Simulation summary

Within LDA, RuSe2 (001) [Pa-3, #205] (d_slab = 11.9 Å) (remark: doubtful: it includes the strain energy of another functional's geometry) is found to have a γ_surf of 1.34 J m⁻².
Within MACE-MPA-0+D3(BJ) (machine-learned potential), Nb2O5 (010) [Pmmn, #59] (d_slab = 19.3 Å) is found to have a γ_surf of 0.91 J m⁻².
The (10-10) surface of ZrTa2C3 [P-3m1] (5.5 Å film) was studied in r²SCAN, where its γ_surf equals 3.79 J m⁻².
Within optB86b-vdW, a (010)-oriented surface of lautite (CuAsS) (d_slab = 7.5 Å) (remark: doubtful: it includes the strain energy of another functional's geometry) is found to have a γ_surf of 0.59 J m⁻².
TiWO4 (001) [P-42_1m, #113] (d_slab = 11.6 Å) was studied in GGA-PBEsol (remark: doubtful: it includes the strain energy of another functional's geometry), where its γ_surf equals 1.67 J m⁻².
ZrTaB2 (10-10) [R-3m, #166] (d_slab = 4.8 Å) was studied in GGA-PBE, where its γ_surf equals 2.80 J m⁻².
Within GGA-PBEsol, MnP-type ZrTe (010) (d_slab = 3.7 Å) is found to have a γ_surf of 0.90 J m⁻².
InGaNAs (11-20) [P3m1, #156] (d_slab = 5.6 Å) was studied in PBE+D3(BJ) (remark: doubtful: it includes the strain energy of another functional's geometry), where its γ_surf equals 0.90 J m⁻².
ScInO3 (11-20) [R3c, #161] (d_slab = 5.4 Å) was studied in GGA-PBEsol, where its γ_surf equals 1.40 J m⁻².
Within GGA-PBEsol, the (110) surface of PtInGa [F-43m] (6.5 Å film) is found to have a γ_surf of 1.03 J m⁻².
The (010) surface of FeB-type HfSi [Pnma] (5.6 Å film) was studied in PET-OMAD-S (machine-learned potential), where its γ_surf equals 1.98 J m⁻².
theta-Al2O3 (100) (d_slab = 5.8 Å) was studied in GGA-PBEsol (remark: doubtful: it includes the strain energy of another functional's geometry), where its γ_surf equals 0.73 J m⁻². Experiment gives Al2O3 (phase not stated) a mean surface energy of 0.9 J/m².
Within MACE-MPA-0 (machine-learned potential), O3-NaCoO2 (11-20) (d_slab = 7.2 Å) is found to have a γ_surf of 0.99 J m⁻².
Within LDA, the (11-20) surface of Al2PAs [R3m] (5.9 Å film) (remark: doubtful: it includes the strain energy of another functional's geometry) is found to have a γ_surf of 1.03 J m⁻².
TiSi (100) [Cmmm, #65] (d_slab = 7.2 Å) was studied in GGA-PBE, where its γ_surf equals 1.60 J m⁻².
Within MACE-MPA-0 (machine-learned potential), Ga3AsSb2 (11-20) [P3m1, #156] (d_slab = 6.3 Å) is found to have a γ_surf of 0.43 J m⁻².